Calculated properties

Task: estimate the SevenNet-0 (machine-learned potential) result for GeWO5 in Pmc21.
Answer: G_VRH 24.75 GPa, E_VRH 59.61 GPa and largest normal-mode wavenumber at the simulation cell's Brillouin-zone center 944.7 cm^-1

Q: What does PET-MAD-S 1.6 (machine-learned potential) give for Zr5HfN4 in Pm?
A: The G_VRH is 94.66 GPa, the E_VRH is 233.7 GPa, the largest normal-mode wavenumber at the simulation cell's Brillouin-zone center is 461.3 cm^-1, the ΔE_mix vs. R-3m Hf3N2 and R-3m Zr3N2 is -2.305 meV/atom, the Poisson's ratio (Hill) is 0.234 and the isotropic aggregate VP is 5.908 km s⁻¹.

Task: estimate the PET-OMAD-S (machine-learned potential) result for Cr2Li3NaO8 in C2/m.
Answer: G_VRH 21.68 GPa, E_VRH 56.67 GPa, largest normal-mode wavenumber at the simulation cell's Brillouin-zone center 950.3 cm^-1 and ΔE_mix vs. Cmcm Na2CrO4 and Cmcm Li2CrO4 2.611 meV/atom

Q: What does MACE-MPA-0+D3(BJ) (machine-learned potential) give for MgCdZnO3 in P3m1?
A: The G_VRH is 29.33 GPa, the E_VRH is 80.86 GPa, the stiffness matrix element C11 is 158.5 GPa, the stiffness matrix element C12 is 80.51 GPa, the stiffness matrix element C13 is 80.09 GPa and the stiffness matrix element C33 is 206.6 GPa.

Q: What does PBEsol give for RbCsCl2 in P4/mmm?
A: The G_VRH is 7.45 GPa, the E_VRH is 19.34 GPa, the stiffness matrix element C11 is 25.50 GPa, the stiffness matrix element C12 is 17.22 GPa and the stiffness matrix element C13 is 5.25 GPa.

Task: estimate the PET-OMat-S (machine-learned potential) result for AlGaMnCr3 in P4mm.
Answer: G_VRH 98.05 GPa, E_VRH 242.3 GPa, stiffness matrix element C11 265.0 GPa, stiffness matrix element C12 100.8 GPa, stiffness matrix element C13 97.49 GPa and stiffness matrix element C33 252.8 GPa

In the lab, Ge (Fd-3m) shows a shear modulus of 54.6 GPa, a Young's modulus of 133 GPa (single crystal, 298 K, whisker, along its axis), a C11 of 129 GPa (cubic, single crystal, 298 K), a C12 of 48 GPa (single crystal, 300 K), a C44 of 66.8 GPa (single crystal, 293 K, high purity) and a Poisson's ratio of 0.278 (diamond cubic, 125 to 375 K).
Q: What does PBE give for Ge (remark: doubtful)?
A: The G_VRH is 38.97 GPa, the E_VRH is 95.99 GPa, the stiffness matrix element C11 is 99.40 GPa, the stiffness matrix element C12 is 39.74 GPa, the stiffness matrix element C44 is 46.60 GPa and the Poisson's ratio (Hill) is 0.232.

Task: estimate the PET-MAD-S 1.6 (machine-learned potential) result for Ga3In3B2N8 in Cm.
Answer: G_VRH 69.42 GPa, E_VRH 184.3 GPa and largest normal-mode wavenumber at the simulation cell's Brillouin-zone center 1196 cm^-1